First-principles data

Task: estimate the r2SCAN molecular dynamics result for the recoil ejection of Hf from the surface of rearranged form of bare monoclinic HfO2(001), then modified (O replaced by 2 F: 2.8 per nm²) (kick along the outward normal to the Hf atom, which has 4 Hf-O and 2 Hf-F bonds to the surface and lies 1.21 Å below the highest atom, 1.06 nm² cell at 0 K, one trajectory after a recoil of 17.24 eV, the departing fragment being the kicked atoms with any ligands that hung on them, less any that have broken away).
Answer: backward pull on the departing fragment at 13.74 fs 6.82 eV/Å, backward pull on the departing fragment at 25.52 fs 6.04 eV/Å, backward pull on the departing fragment at 41.54 fs 5.93 eV/Å, backward pull on the departing fragment at 58.96 fs 5.03 eV/Å, backward pull on the departing fragment at 79.94 fs 4.56 eV/Å and backward pull on the departing fragment at 109.33 fs 0.22 eV/Å